Calculated properties

Crystal, Symmetry, System, Method, Result
Hf2Sn2TeS3Se4, -, "sheet, +1% biaxial strain in its plane", PET-OMat-S (machine-learned potential), strain energy per atom 1.443 meV per atom; mean in-plane stress (σxx + σyy)/2 (negative in compression) 0.518 N/m
Cu4OS, No. 215, uniaxial strain ∥ [111]: -1%, GGA-PBEsol, calculated bandgap energy 1.14 eV